Simulation summary

Compound; Space group; System; Theory; Result
hexagonal potassium phosphide (K3P); P63/mmc; (10-11)-oriented surface, 8.9 Å thick film; PET-OMat-S (machine-learned potential); surface energy γ 0.22 J m⁻²
orthorhombic WOS; Cmmm; (100)-oriented surface, 6.9 Å thick film; DFT (PBEsol); work function Φ 5.06 eV
ferroelectric LiNbO3; R3c; (11-20) surface, 5.1 Å film; DFT (PBEsol); surface energy γ 0.95 J m⁻²
CdZnO2; R3m; neutral O vacancy (next to 1 Cd and 3 Zn), 28-atom cell, from the pure elements; DFT (PBEsol); formation energy E_f 3.45 eV
rhombohedral MoSTe; R3m; atomically thin sheet, layer number N = 1; PBE+D3(BJ); cleavage energy E_cl 0.69 J m⁻²
AgMg3; -; (0001)-cut slab, approx. thickness 12 Å, Li instead of the outermost Ag; DFT (PBEsol); "average distance from each atom to its closest neighbor 3.008 Å; out-of-plane distance between the outermost atoms 10.17 Å; d_NN between a substituted site and the rest of the film 3.060 Å"
CuGaSSe; P3m1; -; PET-MAD-S 1.6 (machine-learned potential); enthalpy of formation -0.51 eV/atom
orthorhombic Pt2GeSi; Pmn21; -; DFT (PBE); mean atomic volume 16.1 Å3/atom